Simulation summary

Task: estimate the DFT (PBEsol) result for a neutral O vacancy (VO) (2-fold site) in rhombohedral NiBi2PtO6 (R3, rhombohedral) (30-atom supercell).
Answer: total spin moment ms of the cell 6 μ_B and largest single-site spin moment (m_max) 1.428 μ_B